First-principles data

LaGaSb2 (C2221), (131) surface by r2SCAN+rVV10 => surface energy 0.78 J/m²
Pd3Se8 (palladium selenide) (P2_1, monoclinic) by DFT (r2SCAN) => shear modulus 13 GPa, Young's modulus 32 GPa
sodium pyrosulfate (Na2S2O7) (P-1, triclinic), (010) surface by DFT (r2SCAN) => surface energy 0.26 J/m²
Mn8Ge (manganese germanide) (I4/mmm, tetragonal) by DFT (r2SCAN) (remark: the magnetic order is undecided) => net magnetic moment 0.00 μB per atom
CaYSi2 (calcium yttrium silicide) (Amm2, orthorhombic) by DFT (r2SCAN) => formation energy -0.71 eV per atom
MnU4N8 (manganese uranium nitride) (I4/mmm, tetragonal) by DFT (r2SCAN) => volume 12.1 Å³ per atom
SbTe (P-3m1, trigonal) by rev-vdW-DF2 => net magnetic moment 0.00 μB per atom
chalcopyrite SnMgAs2 by DFT (r2SCAN) => volume 27.6 Å³ per atom
Zr3Re5Os intermetallic (R-3, rhombohedral) by DFT (r2SCAN) => bulk modulus 268 GPa
Ta19Pt3Zn8 (Cm) by DFT (r2SCAN) => bulk modulus 197 GPa
Ca3Si2Se6 (C2/m, monoclinic) by DFT (r2SCAN) => bulk modulus 32 GPa
TlCaReO5 (Cmcm) by DFT (r2SCAN) => density 6.56 g/cm³, energy above competing phases -14 meV/atom, cohesive energy 5.33 eV/atom
PdCu5Au6 (P4/mmm) by DFT (r2SCAN) => volume 14.8 Å³ per atom
Gd16Ga8O35 (gadolinium gallium oxide) (P1, triclinic) by DFT (r2SCAN) (remark: the magnetic order is undecided) => largest atomic moment 6.87 μB, magnetisation 0.00 T, lead of parallel spins over the best other order -3 meV per magnetic atom
Li2In (Cmcm) by DFT (r2SCAN) => bulk modulus 31 GPa
AgBiCu23As7S32 (Cmm2) by r2SCANh => density 4.60 g/cm³, energy above competing phases 44 meV/atom
Ta7S2 (tantalum sulfide) (I4/mmm, tetragonal) by r2SCAN+rVV10 => formation energy -0.47 eV per atom
Sr3ScAlN4 (strontium scandium aluminum nitride) (Pnna, orthorhombic) by r2SCAN+rVV10 => volume 16.7 Å³ per atom
Cs2NaAs (cesium sodium arsenide) (Cmcm, orthorhombic), (100) surface by r2SCAN+rVV10 => ionization potential 2.03 eV
Y12Co35PdB24 (yttrium cobalt palladium boride) (Cmmm, orthorhombic) by DFT (r2SCAN) (remark: the magnetic order is undecided) => net magnetic moment 0.00 μB per atom
Cs2ZnSi4 (cesium zinc silicide) (Fddd, orthorhombic) by hybrid DFT (HSE06) => computed band gap 1.80 eV
TaWS (P4/nmm) by DFT (r2SCAN) => shear modulus 52 GPa, Young's modulus 127 GPa
MgAgGe22O46 (P-1, triclinic) by DFT (r2SCAN) => density 5.98 g/cm³, energy above competing phases 58 meV/atom, cohesive energy 4.90 eV/atom
TcSn2Zr12SiO32 (P1, triclinic) by DFT (r2SCAN) (remark: the magnetic order is undecided) => net magnetic moment 0.06 μB per atom
Hg10Zn6TcO18H (P1, triclinic) by DFT (r2SCAN) => density 8.58 g/cm³, energy above competing phases 184 meV/atom, cohesive energy 2.82 eV/atom, states at Fermi level 0.10 per eV per atom
Ag3Al5S9 (silver aluminum sulfide) (P1, triclinic), non-spin-polarized by r2SCAN+rVV10 => formation energy -0.94 eV per atom
TbCsTeCl2 (Pnma, orthorhombic) by r2SCAN+rVV10 (remark: 4f moments left out) => net magnetic moment 0.00 μB per atom
Sc6WC6 (scandium tungsten carbide) (R-3, rhombohedral) by DFT (r2SCAN) => net magnetic moment 0.00 μB per atom
Hf3ReOs2N (hafnium rhenium osmium nitride) (Fd-3m, cubic) by DFT (r2SCAN) => net magnetic moment 0.00 μB per atom
Ni10Ta2PoTeSe2 (Amm2, orthorhombic) by r2SCAN+rVV10 => formation energy -0.28 eV per atom
Be3TeSe2 (Imm2, orthorhombic) by derived from a search for surface states (r2SCAN+rVV10) (remark: may differ on a face or cut of like energy) => share of the crystal's semilocal gap that the face keeps 91 %
Na8GdGa6Ge5O24(CH4)(BH4) (P2, monoclinic) by DFT (r2SCAN) => formation energy -1.70 eV per atom